{"formula": "Ir3NiMo2Hg2", "sg": "No. 107", "xc": "optB88-vdW", "N(E) within ~0.4 eV of EF [states/eV per atom]": 0.614}
{"formula": "MgAg2AsS4", "sg": "I-4", "xc": "DFT-LDA", "N(E) within ~0.4 eV of EF [states/eV per atom]": 0.306}
{"formula": "ordered SrMg0.5Zn0.5", "sg": "No. 123", "case": "(110) surface plane, 13.7 Å thick film", "xc": "rMS-RPBEl", "work function φ [eV]": 2.55}
{"formula": "Pd2LaSrAs2", "sg": "No. 44", "xc": "r2SCAN meta-GGA", "Debye temperature from elastic constants [K]": 270.0}